Computed values

[r²SCAN+D3(BJ)] Sn2Te3S (#8), (010) plane strained biaxially by +3%: longest center-to-vertex distance in the Te coordination polyhedron = 3.902 Å, out-of-plane strain ε⊥ for the (010) orientation = -2.183 %
[r²SCAN+D3(BJ)] Sb4S3Te3 (#12), (001) plane strained biaxially by +1%: longest center-to-vertex distance in the Te coordination polyhedron = 3.104 Å, out-of-plane strain ε⊥ for the (001) orientation = -0.606 %